Simulation summary

bixbyite In2O3 [Ia-3], Ga on In's site next to Mg on In's site, charge 0, spin 1/2, on the In site with 6 O at a mean 2.18 Å and the In site with 6 O at a mean 2.19 Å, about C1 symmetry, nucleus: In with 6 O at 2.13 to 2.29 Å, 4.7 Å from the atom with the most spin by HSE06 (remark: a lower, rearranged state exists) → indium-115 quadrupole coupling constant eQV_zz/h -85.7 MHz, electric field gradient asymmetry parameter 0.39, Voronoi spin population of the atom 0.001 electrons, PAW-sphere s spin population of the atom -0.002 electrons, d contribution to the site's PAW-sphere spin magnetisation 0.003 electrons
IGZO [P2/m], vacancy–N complex (V_In–N_O), Ga and Zn ordered in rows, charge -1, spin 1/2, on the In site with 6 O at a mean 2.19 Å and the O site with 1 Ga and 3 In at a mean 2.15 Å, about C1 symmetry, nucleus: In with 5 O at 2.03 to 2.18 Å, 3.34 Å from the atom with the most spin by HSE06 (remark: this charge is never the stable one) → indium-115 quadrupole coupling constant eQV_zz/h 374 MHz, electric field gradient asymmetry parameter 0.61, Voronoi spin population of the atom 0.003 electrons, d contribution to the site's PAW-sphere spin magnetisation 0.001 electrons